Crystal, System, Method, Remark, Free-energy increase ΔG at 25 °C between the two states identified by ωB97M-V as setting the barrier [kJ/mol]
oxidative attack of H2O2 on the Ge–Ge bond of the SiGe model cluster GeH(SiH3)2-GeH3 in aqueous solution, "3 additional explicit water molecules, 1 M etchant, single-step oxidation", B3LYP-D4/C-PCM, "this method missed its lab check; B3LYP-D4 and ωB97M-V disagree, so the saddle may be misplaced; ωB97M-V's barriers for Ge and SiGe are far above those from measured etch rates", 148.7